Calculated properties

* excess Zn atom in non-crystalline MgSiO3, charge state +2, ground-state site in each structural model, averaged over models: r2SCAN (remark: this method missed its lab check; a learned potential made the glass) first-neighbour distance of the Zn atom 1.88 Å